DFT results

According to r2SCAN, CaFeF6 (R-3) has a calculated band gap of 0.00 eV.
According to PBEsol+SOC, GaAl2PAs2 (I-4m2) (+3.6% equibiaxial strain in (001), other strain components zero) has a calculated band gap of 0.92 eV.